Calculated properties

thermal ALD of HfSi on Si-terminated HfSi(210) (axes b < c < a) from HfBr₄, then Si₂Cl₆, then H₂ (doses: 10 Pa for 2 s then 100 Pa for 10 s then 100 Pa for 10 s, with 5 s purges) was studied in a mean-field microkinetic model on r2SCAN+rVV10//rev-vdW-DF2 (worse than guessing on published processes) (remark: this model missed its lab check; some by-products' volatility is assumed; no growth of HfSi; that may be false, as this functional puts deposition too far uphill), where its net Hf deposition per ALD cycle at 100 °C equals 0.00 atoms/nm², its net Si deposition per ALD cycle at 100 °C equals 0.00 atoms/nm², its net Hf deposition per ALD cycle at 400 °C equals 0.00 atoms/nm² and its net Si deposition per ALD cycle at 400 °C equals 0.00 atoms/nm². Within a mean-field microkinetic model on optB88-vdW//rev-vdW-DF2 (worse than guessing on published processes), thermal ALD of HfN on Hf/N-terminated HfN(100) from HfI4, then N2H4 (doses: 10 Pa for 2 s then 100 Pa for 10 s, with 5 s purges) (remark: this model missed its lab check; the model lacks some of a nitride's states, so a lack of growth may be false; saturation is unsure, as dense layers rebuild the surface; no growth of HfN; that may be false, as this functional puts deposition too far uphill) is found to have a net Hf deposition per ALD cycle at 400 °C of 0.091 atoms/nm² and a net N deposition per ALD cycle at 400 °C of 0.12 atoms/nm².